With ωB97M-V//ωB97X-D3(BJ), we obtain for the gas-phase ion-pair formation e⁻ + TeH(SMe) → TeH⁻ + SMe⁺ (rearranged) + e⁻ (remark: not checked against measurements) a thermochemical threshold energy at 0 K of 7.90 eV.